DFT results

Within r2SCAN, interstitial H in Zr3NbCu8Si8 (P4/mmm) is found to have a binding energy of one added H atom of -1.30 eV, a volume that one added H atom takes up of 4.8 Å³ and a change of the cell's net moment with one H atom added of 0.00 μB.
H_i in W35C37 (Cm, no. 8) was studied in r2SCAN, where its binding energy of one added H atom equals 1.11 eV, its volume that one added H atom takes up equals 0.3 Å³ and its change of the cell's net moment with one H atom added equals 0.00 μB.
Within r2SCAN, interstitial H in Co12Zn3InN3 (Amm2) is found to have a binding energy of one added H atom of 0.19 eV, a volume that one added H atom takes up of 1.3 Å³, a change of the cell's net moment with one H atom added of -0.74 μB and a net moment lost on adding one H atom of 0.74 μB.
H_i in Ti2VN3 (Pnma, no. 62) was studied in r2SCAN, where its binding energy of one added H atom equals -2.25 eV, its volume that one added H atom takes up equals 3.9 Å³ and its change of the cell's net moment with one H atom added equals 0.37 μB.
Within r2SCAN, interstitial H in MgInSbTe (Pmn21) is found to have a binding energy of one added H atom of -1.57 eV, a volume that one added H atom takes up of -7.9 Å³ and a change of the cell's net moment with one H atom added of 0.00 μB.
Within r2SCAN, interstitial H in Co5Si (Pmmn) is found to have a binding energy of one added H atom of -0.38 eV, a volume that one added H atom takes up of -0.1 Å³, a change of the cell's net moment with one H atom added of -0.81 μB and a net moment lost on adding one H atom of 0.81 μB.
H_i in LiTa2N3 (C2/m, no. 12) was studied in r2SCAN, where its binding energy of one added H atom equals -0.58 eV, its volume that one added H atom takes up equals 5.8 Å³ and its change of the cell's net moment with one H atom added equals 0.00 μB.
Within r2SCAN, interstitial H in Ti3N (P6322) is found to have a binding energy of one added H atom of 0.76 eV, a volume that one added H atom takes up of -0.1 Å³ and a change of the cell's net moment with one H atom added of 0.00 μB.
H_i in CaY2Sb2Te (I4/mmm, no. 139) was studied in r2SCAN+rVV10, where its binding energy of one added H atom equals -0.95 eV, its volume that one added H atom takes up equals 0.4 Å³ and its change of the cell's net moment with one H atom added equals 0.00 μB.
H_i in Mo17FeSi36 (P4/mmm, no. 123) was studied in r2SCAN, where its binding energy of one added H atom equals -1.19 eV, its volume that one added H atom takes up equals 3.7 Å³ and its change of the cell's net moment with one H atom added equals 0.01 μB.
Within r2SCAN, H_i in UFe2SiC (Cmcm, no. 63) is found to have a binding energy of one added H atom of -0.43 eV, a volume that one added H atom takes up of 1.7 Å³ and a change of the cell's net moment with one H atom added of 0.31 μB.
Within r2SCAN+rVV10, H_i in Sc7Sb3Te6 (P-31m, no. 162) is found to have a binding energy of one added H atom of -0.96 eV, a volume that one added H atom takes up of 0.4 Å³ and a change of the cell's net moment with one H atom added of 0.00 μB.
Within LDA, interstitial H in Ni4Al3Ge (Im-3m) is found to have a binding energy of one added H atom of -0.62 eV, a volume that one added H atom takes up of 3.8 Å³ and a change of the cell's net moment with one H atom added of 0.00 μB.
H_i in Li6MgTe4 (P42/nmc, no. 137) was studied in r2SCAN, where its binding energy of one added H atom equals -1.87 eV, its volume that one added H atom takes up equals 5.4 Å³ and its change of the cell's net moment with one H atom added equals 1 μB.
Within r2SCAN, interstitial H in TiTaN2 (P63/mmc) is found to have a binding energy of one added H atom of -1.45 eV, a volume that one added H atom takes up of 3.1 Å³ and a change of the cell's net moment with one H atom added of -0.59 μB.
Within r2SCAN, H_i in kagome FeSn (P6/mmm, no. 191) is found to have a binding energy of one added H atom of -0.06 eV and a volume that one added H atom takes up of 0.2 Å³.
Within LDA, interstitial H in Ni6GeP2 (P-62c) is found to have a binding energy of one added H atom of -0.84 eV, a volume that one added H atom takes up of 3.6 Å³ and a change of the cell's net moment with one H atom added of 0.00 μB.
Within r2SCAN, H_i in LuY12Mg45 (R3m, no. 160) is found to have a binding energy of one added H atom of 1.17 eV, a volume that one added H atom takes up of 0.2 Å³ and a change of the cell's net moment with one H atom added of 0.00 μB.
H_i in Yb6Cu22Al (Fm-3m, no. 225) was studied in r2SCAN, where its binding energy of one added H atom equals 1.05 eV, its volume that one added H atom takes up equals -3.4 Å³ and its change of the cell's net moment with one H atom added equals 0.00 μB.
Within r2SCAN, H_i in TiWC2 (R3m, no. 160) is found to have a binding energy of one added H atom of -1.33 eV and a volume that one added H atom takes up of 2.1 Å³.
Interstitial H in Bi4As3Te (Pm) was studied in r2SCAN+rVV10 (remark: in a cell of 16 atoms), where its binding energy of one added H atom equals -0.70 eV and its volume that one added H atom takes up equals 9.5 Å³.
H_i in AlAs was studied in r2SCAN+rVV10, where its binding energy of one added H atom equals -1.93 eV, its volume that one added H atom takes up equals 1.8 Å³ and its change of the cell's net moment with one H atom added equals 0.60 μB.
Interstitial H in ScHfP2 (I41/amd) was studied in r2SCAN+rVV10, where its binding energy of one added H atom equals -1.23 eV, its volume that one added H atom takes up equals 3.4 Å³ and its change of the cell's net moment with one H atom added equals 0.00 μB.
Within r2SCAN, H_i in B27 FeB is found to have a binding energy of one added H atom of -1.35 eV, a volume that one added H atom takes up of 2.3 Å³, a change of the cell's net moment with one H atom added of 0.08 μB and a net moment lost on adding one H atom of -0.08 μB.